{"compound": "O diffusion in bulk Rh", "method": "RPBE", "remark": "the same calculation in r2SCAN missed its lab check", "substitutional O energy relative to the most stable O site there [eV]": 0.17, "relative stability of the O interstitial (energy above the lowest-energy O state there) [eV]": 0.00}
{"compound": "transgranular (lattice) diffusion of O in fcc Al", "method": "DFT (r2SCAN)", "remark": "this method missed its lab check", "substitutional O energy relative to the most stable O site there [eV]": 0.62, "relative stability of the O interstitial (energy above the lowest-energy O state there) [eV]": 0.00}
{"compound": "O diffusion along the Σ13 (510)[001] symmetric tilt grain boundary in bcc Mo", "method": "DFT (PBEsol)", "remark": "the same calculation in r2SCAN missed its lab check", "substitutional O energy relative to the most stable O site there [eV]": 1.03, "relative stability of the O interstitial (energy above the lowest-energy O state there) [eV]": 0.00}